## Sr2VN3 (C2/c)
r²SCAN with spin–orbit coupling results
intrinsic σ/τ at 900 K: 8.5e-05 ×10¹⁸ per Ω m s